Simulation summary

[DFT (r2SCAN)] Rb₃HfF₇ in P4/mbm, species: RbF, start: crystal: theoretical gravimetric RbF release capacity = 55.2 %